{"formula": "P6₃/mmc Sc₂O₂S(0001) with a Fm-3m Co₂FeGa(111) overlayer", "xc": "r²SCAN+rVV10 with HSE06 band edges", "remark": "this method failed a lab check: a barrier's change between two metals on one substrate", "n-type SBH [eV]": 1.07, "p-type SBH [eV]": 2.17}
{"formula": "monolayer arsenene supported on MoSi₂(110)", "xc": "r²SCAN+rVV10 with HSE06 band edges", "remark": "this method failed a lab check: a barrier's change between two contacts, against spectra", "n-type SBH [eV]": 0.753, "p-type SBH [eV]": 1.352}
{"formula": "amorphous Nb₂O₅ in contact with monolayer MoSe₂", "xc": "r²SCAN with hybrid band edges", "remark": "a learned potential made the glass; this method failed its lab check", "conduction band offset (insulator minus the semiconductor) [eV]": -0.175, "valence band offset (barrier for holes from the semiconductor into the insulator) [eV]": 3.644}
{"formula": "ScCu2Ga on 3C-SiC(001)", "xc": "r²SCAN with HSE06 band edges", "remark": "this method failed its lab check", "n-type SBH [eV]": 0.61, "p-type SBH [eV]": 1.61}
{"formula": "Imm2 Cu2SnTe3(010) on P-4m2 InGaSb2(112) [zincblende (110)]", "xc": "r²SCAN+rVV10 with HSE06 band edges", "remark": "this method failed a lab check: a barrier's change between two metals on one substrate", "n-type SBH [eV]": 0.33, "p-type SBH [eV]": -0.22}
{"formula": "C2/m MgV₂O₆(10-1) with a Pnma MoGe₂(100) overlayer", "xc": "r²SCAN+rVV10 with HSE06 band edges", "remark": "this method failed a lab check: a barrier's change between two metals on one substrate", "n-type SBH [eV]": 0.60, "p-type SBH [eV]": 3.39}
{"formula": "film of Be on GaSb(001)", "xc": "r²SCAN with HSE06 band edges", "remark": "this method failed a lab check: a barrier's change between two contacts on one III–V crystal; this method failed a lab check: a barrier's change between two nitrides or other such compounds on Si or Ge", "n-type SBH [eV]": 0.33, "p-type SBH [eV]": 0.21}
{"formula": "C2/c Y₂MoO₆(010) with a P6₃/mmc Nb₄AlC₃(0001) overlayer", "xc": "r²SCAN+rVV10 with HSE06 band edges", "remark": "this method failed a lab check: a barrier's change between two metals on one substrate", "n-type SBH [eV]": 0.37, "p-type SBH [eV]": 2.96}
{"formula": "I-4 Cu₂ZnGeTe₄(001) with a Pm-3m NbIr₃(100) overlayer", "xc": "r²SCAN+rVV10 with HSE06 band edges", "remark": "this method failed a lab check: a barrier's change between two metals on one substrate", "n-type SBH [eV]": 0.06, "p-type SBH [eV]": 0.33}
{"formula": "6H SiC(10-10) with a P4/mbm Mo₃B₂(100) overlayer", "xc": "r²SCAN+rVV10 with HSE06 band edges", "remark": "this method failed a lab check: a barrier's change between two metals on one substrate", "n-type SBH [eV]": 1.27, "p-type SBH [eV]": 1.64}
{"formula": "Cl interstitial at the Y₃Si₅(0001)/Si(111) interface", "case": "incorporated dose: 1.3x10^14 at/cm2", "xc": "r²SCAN", "remark": "another sort of site lies lower; a lone dopant may differ; an idealized interface; this method failed its lab check", "electron Schottky barrier height [eV]": 0.14, "hole Schottky barrier height [eV]": 0.64}
{"formula": "film of ScAl₃ on ZnO(000-1)", "xc": "r²SCAN with HSE06 band edges", "remark": "this method failed its lab check", "n-type SBH [eV]": -0.40, "p-type SBH [eV]": 2.89}
{"formula": "film of CaAg on 6H-SiC(000-1)", "xc": "r²SCAN with HSE06 band edges", "remark": "this method failed its lab check", "n-type SBH [eV]": 2.51, "p-type SBH [eV]": 0.40}
{"formula": "film of CuZn on 4H-SiC(0001)", "xc": "r²SCAN with HSE06 band edges", "remark": "this method failed its lab check", "n-type SBH [eV]": 1.60, "p-type SBH [eV]": 1.53}
{"formula": "film of Ti₃Pt on diamond(110)", "xc": "r²SCAN with HSE06 band edges", "remark": "this method failed its lab check", "n-type SBH [eV]": 4.14, "p-type SBH [eV]": 1.15}
{"formula": "film of Ag on AlGaAs₂(110)", "xc": "r²SCAN with HSE06 band edges", "remark": "this method failed a lab check: a barrier's change between two contacts on one III–V crystal; this method failed a lab check: a barrier's change between two nitrides or other such compounds on Si or Ge", "n-type SBH [eV]": 0.99, "p-type SBH [eV]": 0.75}
{"formula": "Fm-3m ScN(100) with a Fm-3m NiSi₂(111) overlayer", "xc": "r²SCAN+rVV10 with HSE06 band edges", "remark": "this method failed a lab check: a barrier's change between two metals on one substrate", "n-type SBH [eV]": -0.16, "p-type SBH [eV]": 1.08}
{"formula": "amorphous Ge0.6Al0.4O1.8 on GaN", "xc": "r²SCAN with hybrid band edges", "remark": "a learned potential made the glass; this method failed a lab check: barrier for electrons", "conduction band offset (insulator minus the semiconductor) [eV]": 1.449}
{"formula": "film of VPt₃ on β-Ga₂O₃(001)", "xc": "r²SCAN with HSE06 band edges", "remark": "this method failed its lab check", "n-type SBH [eV]": 0.58, "p-type SBH [eV]": 3.60}
{"formula": "film of MgEr on InAlP₂(110)", "xc": "r²SCAN with HSE06 band edges", "remark": "this method failed its lab check; 4f levels left out", "n-type SBH [eV]": 0.96, "p-type SBH [eV]": 1.27}
{"formula": "Fm-3m Na₂Se(111) with a P6₃/mcm Zr₅Al₃C(0001) overlayer", "xc": "r²SCAN+rVV10 with HSE06 band edges", "remark": "this method failed a lab check: a barrier's change between two metals on one substrate", "n-type SBH [eV]": 0.42, "p-type SBH [eV]": 2.53}
{"formula": "film of NbSi₂ on Ge(110)", "xc": "r²SCAN with HSE06 band edges", "n-type SBH [eV]": 0.70, "p-type SBH [eV]": -0.05}
{"formula": "film of WRh₃ on O-terminated diamond(001)", "xc": "r²SCAN with HSE06 band edges", "remark": "this method failed its lab check", "n-type SBH [eV]": 3.37, "p-type SBH [eV]": 1.93}
{"formula": "P4₂/mcm AgTaF₆(001) with an I4/mmm MoSi₂(001) overlayer", "xc": "r²SCAN+rVV10 with HSE06 band edges", "remark": "this method failed a lab check: a barrier's change between two metals on one substrate", "n-type SBH [eV]": 1.37, "p-type SBH [eV]": 3.83}
{"formula": "P4₂/mmc PtS(100) with a P6/mmm MgB₂(10-10) overlayer", "xc": "r²SCAN+rVV10 with HSE06 band edges", "remark": "this method failed a lab check: a barrier's change between two metals on one substrate", "n-type SBH [eV]": 0.62, "p-type SBH [eV]": 0.94}
{"formula": "C-for-Ge/Si substitution at the NiSi₀.₅Ge₀.₅(10-1)/Si₀.₅Ge₀.₅(111) heterointerface", "case": "incorporated dose: 1.88x10^14 at/cm2", "xc": "r²SCAN", "remark": "another sort of site lies lower; a nearly equal site gives another shift; an idealized interface; this method failed its lab check", "electron Schottky barrier height [eV]": 0.52, "hole Schottky barrier height [eV]": 0.08}
{"formula": "Ru(0001) on ZnO(10−10) (wurtzite structure)", "measured": "Ru on ZnO: Schottky barrier for electrons = 0.92 eV ((0001) face, organic clean, air exposed; ideality factor 1.0, I-V)", "xc": "r²SCAN+rVV10 with HSE06 band edges", "n-type SBH [eV]": 0.26}
{"formula": "Sn(100) on Hf-terminated SrHfO₃(010)", "xc": "r²SCAN+rVV10 with HSE06 band edges", "n-type SBH [eV]": 2.30}
{"formula": "film of W₂B on Si(001)", "xc": "r²SCAN with HSE06 band edges", "remark": "this method failed its lab check", "n-type SBH [eV]": 0.50, "p-type SBH [eV]": 0.62}
{"formula": "P6₃/mmc MoTe₂(0001) with a P6₄22 TaSi₂(0001) overlayer", "xc": "r²SCAN+rVV10 with HSE06 band edges", "remark": "this method failed a lab check: a barrier's change between two metals on one substrate", "n-type SBH [eV]": 0.28, "p-type SBH [eV]": 0.93}
{"formula": "P-6m2 InSe(0001) with a Pm-3n Mo₃Ga(111) overlayer", "xc": "r²SCAN+rVV10 with HSE06 band edges", "remark": "this method failed a lab check: a barrier's change between two metals on one substrate", "n-type SBH [eV]": 0.67, "p-type SBH [eV]": 0.43}
{"formula": "Al₃Sc(111) on AlF₃(10−10)", "xc": "r²SCAN+rVV10 with HSE06 band edges", "n-type SBH [eV]": 3.14}